ordered Ge0.125Si0.875 [R3m], (0001) in-plane biaxial strain of -1.5%; PBEsol; calculated VBM–CBM gap: 0.28 eV
Sb2Te3, two-dimensional (2D) nanosheet; PBE (remark: without LO-TO splitting); highest phonon wavenumber at q = 0 (without LO–TO splitting): 170 cm-1